Calculations on gold scandium selenide (AuScSe2) (space group P3m1, No. 156) with HSE03 yield a computed Eg (direct) of 0.595 eV.
With PET-OMat-S+D3(BJ) (machine-learned potential), we obtain for SnO (space group Pmn21) (+1% uniaxial strain along [001]) a minimum optical phonon frequency ω_min at the Γ point (imaginary modes negative) of 97.30 cm-1.
With DFT (LDA), we obtain for YScInN3 (space group P3m1) (+2.4% shear strain between [11-20] and [0001]) (remark: doubtful) a hole eff. mass (directional harmonic avg.) of 0.506 m0.
With DFT-PBE, we obtain for lead indium nitride (Pb2InN) (space group Cmcm, No. 63) a cell volume per atom of 24.2 Å³ per atom.
With GW (G0W0 from PBEsol), we obtain for ordered GeSe0.5Te0.5 (space group Pmn21, No. 31) (shear strain of +1.12% between the [001] and [010] directions) a computed Eg (direct) of 0.877 eV.
With PET-MAD-S 1.6 (machine-learned potential), we obtain for ordered AlP0.5As0.25Sb0.25 (space group Pmm2, No. 25) (uniaxial [100] strain of +1%) an E_strained − E_unstrained of 0.697 meV atom⁻¹ and a uniaxial stress (tension positive) of 0.961 GPa.
With DFT-r2SCAN, we obtain for HfTi4S3Se7 (space group P3m1) (+1.2% biaxial strain in the (0001) plane) (remark: doubtful) a density of states within about 0.4 eV of the Fermi energy of 0.187 states/eV per atom.
With DFT-PBE, we obtain for ordered W0.75Mo0.25Se2 (space group Pmm2, No. 25) (uniaxial [010] strain of +1.2%) a hole eff. mass (directional harmonic avg.) of 0.870 m0.
Calculations on ordered WS0.5Se1.5 (space group Pmm2, No. 25) with optB88-vdW yield a cell volume per atom of 20.8 Å³ per atom.
With PBE+D3(BJ), we obtain for hafnium platinum sulfide (HfPt2S6) (space group C2/m, No. 12) a hole eff. mass (directional harmonic avg.) of 1.104 m0.
Calculations on a two-dimensional (2D) nanosheet of BiSbS3 with PBE+D3(BJ) yield a computed Eg (direct) of 1.307 eV.
Calculations on D023 TlPd3 with MS2 (remark: doubtful) yield a density of states within about 0.2 eV of the Fermi energy of 0.370 states/eV per atom.